Simulation summary

We ran HSE06 on TiNbWAl9 (space group Fmm2) and found that its energy of formation is -0.40 eV per atom.

When AlZn2NaSe3S (space group No. 8) is calculated with LDA, the energy of formation is -0.85 eV per atom.

We ran HSE06 on MoW2ZrSi8 (space group No. 47) and found that its energy of formation is -0.39 eV per atom.

We ran PBEsol on InCuY (space group No. 189) and found that its energy of formation is -0.47 eV per atom.

We ran r2SCAN on Ca2Pt2Cd (space group Immm) and found that its energy of formation is -0.89 eV per atom.

When ZnMg7Ge4 (space group No. 215) is calculated with r2SCAN, the energy of formation is -0.29 eV per atom.

When RhLa2CaSr (space group No. 123) is calculated with r2SCAN, the energy of formation is -0.32 eV per atom.

We ran r2SCAN on CuRuLaCa (space group No. 38) and found that its energy of formation is -0.12 eV per atom.